formula; symmetry; system; theory; remark; result; experiment
Cd₄SiS₆; No. 9; under +4.5% shear between [010] and [001]; PBEsol; -; "harmonic mean of the directional hole effective masses 1.560 m0; strain energy per atom 2.732 meV/atom; shear stress component 0.859 GPa"; -
Sr2Tl2NP; Pmmm; -; r2SCAN; -; longest Sr bond length in the first coordination shell 3.376 Å; -
Ge₅Si₂C; No. 156; -; GFN1-xTB (tight binding); -; near-Fermi-level density of states (DOS, window half-width ≈ 0.2 eV) 0.099 states/eV per atom; -
beta-Na₃SbS₄; -; at a pressure of 0.5 GPa; r2SCAN; -; CBM effective mass 0.86 m0; -
MgZnAsF; No. 156; at a pressure of 2 GPa; SevenNet-0 (machine-learned potential); -; average volume per atom 20.7 Å^3/atom; -
ZrO₂; No. 137; -; LDA; -; calculated minimum vertical band gap 4.060 eV; ZrO2 (tetragonal, P42/nmc): smallest direct gap = 5.87 eV (film, nanostructure, 5 nm layers in Al2O3 nanolaminate, Al2O3 absorption subtracted, optical transmission and reflection)
Hg6SSe5; R3; -; SevenNet-l3i5 (machine-learned potential); -; bulk modulus K 43 GPa; -
WNbS₃Se; -; sheet, uniaxially strained in-plane by +1.5%, normal to a shortest lattice vector, remaining dimensions unchanged; LDA; doubtful; vacuum work function 6.10 eV; -
HfZr2TiO8; Cm; -; SevenNet-0 (machine-learned potential); -; average volume per atom 14.0 Å^3/atom; -
CrNbO₄; No. 119; -0.5% (110) biaxial strain; r2SCAN; -; "unit-cell edge length a 3.900 Å; lattice parameter c 9.418 Å; theoretical density 4.844 g/cm3; mean distance to the closest neighbouring atom 1.977 Å; min. O–1NN distance 1.970 Å; longest O bond length in the first coordination shell 1.999 Å"; -
KI; Fm-3m; -; B3PW91; -; calculated band gap 5.33 eV; band gap = 6.2 eV (B1 (NaCl-type))
zinc-blende GaAs; F-43m; -; PBE+D3(BJ); -; calculated band gap 0.42 eV; band gap = 1.43 eV (zincblende)
Sr2ZnMoO6; I4/m; -; PBE; -; formation energy -2.47 eV atom⁻¹; -
sigma-phase Ta₂Al; -; -; r2SCAN; -; average volume per atom 17.0 Å^3/atom; -
Ti₉Nb; No. 187; under uniaxial strain of -3% in the [0001] direction; r2SCAN; -; "near-Fermi-level density of states (DOS, window half-width ≈ 0.2 eV) 1.096 states/eV per atom; strain energy per atom 9.163 meV/atom; uniaxial tensile stress (negative in compression) -4.980 GPa"; -
SnNbS₂Se₂; No. 156; at a pressure of 2 GPa; PBE+D3(BJ); -; "unit-cell edge length a 3.480 Å; lattice parameter c 11.69 Å; theoretical density 5.875 g/cm3; mean distance to the closest neighbouring atom 2.573 Å; min. Nb–1NN distance 2.478 Å; longest Nb bond length in the first coordination shell 2.617 Å"; -